Simulation summary

r2SCAN run on MnGaSi (space group P4/nmm) finished: incompressibility = 121 GPa
r2SCAN run on HfCoSn (space group P-62m) finished: incompressibility = 149 GPa
r2SCAN run on BaCaAg2 (space group Pmma) finished: incompressibility = 28 GPa
PBEsol run on La2Be2O5 (space group C2/c) finished: incompressibility = 152 GPa
r2SCAN run on LaAgO2 (space group R-3m) finished: incompressibility = 99 GPa
r2SCAN+rVV10 run on PtGa15Ge4Sb8Te4 (space group Cm) finished: incompressibility = 56 GPa
r2SCAN run on CuNi3O6 (space group P-1) finished: incompressibility = 111 GPa
r2SCAN run on PtZnSb (space group F-43m) finished: incompressibility = 122 GPa
r2SCAN run on YV6Ge6 (space group P6/mmm) finished: incompressibility = 156 GPa
r2SCAN+D4 run on Sb4Te3Se3 (space group Cm) finished: incompressibility = 29 GPa
r2SCAN run on Tc3CoRu9 (space group Pm) finished: incompressibility = 288 GPa
r2SCAN run on Fe3Co5 (space group Cmmm) finished: incompressibility = 200 GPa
r2SCAN run on Ti(CO3)2 (space group Pa-3) finished: incompressibility = 60 GPa
r2SCAN run on NbW7 (space group Im-3m) finished: incompressibility = 303 GPa
r2SCAN run on ErTi2Fe9 (space group R-3m) finished: incompressibility = 144 GPa
r2SCAN+rVV10 run on Sr3Au11 (space group Immm) finished: incompressibility = 93 GPa
r2SCAN run on LaCoRuGe2 (space group I-4m2) finished: incompressibility = 120 GPa
r2SCAN+U run on Pt2AlCrO8 (space group Immm) finished: incompressibility = 243 GPa
r2SCAN run on LaCuSi (space group P6_3/mmc) finished: incompressibility = 87 GPa
r2SCAN run on NaBa16Cu31O32 (space group C2/m) finished: incompressibility = 74 GPa
r2SCAN run on Mg2GaPN4 (space group Pmn2_1) finished: incompressibility = 171 GPa
r2SCAN run on Li12Ag6In (space group R-3) finished: incompressibility = 34 GPa
r2SCAN run on KBaGdMo3O12 (space group C2) finished: incompressibility = 60 GPa
r2SCAN run on Co4MnS8 (space group C2/m) finished: incompressibility = 71 GPa
r2SCAN run on Mn2Ni (space group Pnma) finished: incompressibility = 114 GPa
r2SCAN run on TiCr2 (space group Fd-3m) finished: incompressibility = 213 GPa; vs experiment: TiCr2 (C14, P63/mmc): bulk modulus = 159 GPa
r2SCAN+rVV10 run on Fe2P-type Pt2Ge (space group P-62m) finished: incompressibility = 205 GPa
r2SCAN run on Tc3Pd (space group P63/mmc) finished: incompressibility = 275 GPa
PBEsol run on HfZr4N6 (space group Cmcm) finished: incompressibility = 240 GPa
r2SCAN run on Ag2HgGeSe4 (space group I-42m) finished: incompressibility = 49 GPa
r2SCAN run on Sc3Rh4Cu (space group R-3m) finished: incompressibility = 158 GPa
r2SCAN run on Co2In2GeO8 (space group C2/m) finished: incompressibility = 201 GPa